formula  space group  system  theory  result
RbNaCdO$_2$  -  slab model of the (001) surface, about 7 Å thick, orientation given in the ordered crystal's axes, with thallium in place of the outermost rubidium  DFT-PBEsol  average nearest-neighbor distance 2.203 Å; vertical distance between the top and bottom atoms 5.319 Å; minimum distance d$_{min}$ from a substitution site to any atom in the rest of the slab 2.267 Å
In2AuCoSb2  R-3m  (11-20) surface, 4.4 Å film  DFT-r2SCAN  average nearest-neighbor distance 2.572 Å; film thickness t from the outermost nuclear positions 2.966 Å; shortest interatomic distance 2.482 Å
Sc$_2$TeS(11$\bar{2}$0) slab  R3m  5.6 Å thick film  DFT-r2SCAN  average nearest-neighbor distance 2.586 Å; film thickness t from the outermost nuclear positions 4.612 Å; shortest interatomic distance 2.467 Å
Mg$_2$Zn$_3$S$_5$(1 0 0) slab  Imm2  7.7 Å thick film  DFT-HSE06  average nearest-neighbor distance 2.312 Å; film thickness t from the outermost nuclear positions 6.160 Å; shortest interatomic distance 2.262 Å
Pb$_5$Sn$_2$S$_7$(0 1 0) slab  P$\bar{1}$  13.0 Å thick film  DFT-PBEsol  average nearest-neighbor distance 2.695 Å; film thickness t from the outermost nuclear positions 11.76 Å; shortest interatomic distance 2.575 Å
Rh6CoPt2  C2/m  (100) surface, 16.2 Å film  DFT-r2SCAN  average nearest-neighbor distance 2.627 Å; film thickness t from the outermost nuclear positions 15.36 Å; shortest interatomic distance 2.521 Å
Nb$_5$AlSn$_2$(1 0 1) slab  I4/mcm  4.6 Å thick film  DFT-r2SCAN  average nearest-neighbor distance 2.715 Å; film thickness t from the outermost nuclear positions 3.463 Å; shortest interatomic distance 2.607 Å
NdRh2Ge2  I4/mmm, tetragonal  (100) slab, 8.2 Å film  DFT-PBEsol  average nearest-neighbor distance 2.554 Å; film thickness t from the outermost nuclear positions 6.445 Å; shortest interatomic distance 2.400 Å